GaN in the NaCl (B1) structure containing 41.7% erbium on the metal sites, stress-free, one quasi-random Ga28Er20N48 cell; DFT (LDA) (remark: the same calculation in r2SCAN+rVV10 missed its lab check); energy difference from the wurtzite phase, E − E_wurtzite: 280.4 meV per formula unit
rock salt ZnO with Na on 4.17% of the cation sites and Sc on 4.17% of the cation sites, stress-free, one quasi-random Zn44Na2Sc2O48 cell; DFT (PBEsol) (remark: the same calculation in r2SCAN+rVV10 missed its lab check); energy difference from the wurtzite phase, E − E_wurtzite: 165.1 meV per formula unit